Task: estimate the LDA result for MgPb2S2Se (P-3m1) (remark: doubtful: the gap is so narrow that the bands may be inverted).
Answer: hole mass (harmonic mean over directions) 0.220 m_e

Q: What does r2SCAN+rVV10 give for PbMn2Br6 (C2/m) (remark: doubtful)?
A: The hole mass (harmonic mean over directions) is 1.538 m_e.

Q: What does r2SCAN+D3(BJ) give for a freestanding sheet of PtTeSe4 (P-1) (2 monolayers)?
A: The hole mass (harmonic mean over directions) is 0.698 m_e.

Task: estimate the r2SCAN+D3(BJ) result for a sheet of InGaSe2 (Pmma) (1 layer).
Answer: hole mass (harmonic mean over directions) 3.023 m_e